Formula, System, Theory, Remark, Share of the CBM partial charge density in layer 5 from the bottom [%], Share of the CBM partial charge density in layer 6 from the bottom [%]
6L WS₂ (AbA/BcB/CaC/AbA/CaC/AbA), "sites lettered from the bottom, anions in capitals", r2SCAN+rVV10, not checked against measurements, 0.00, 0.00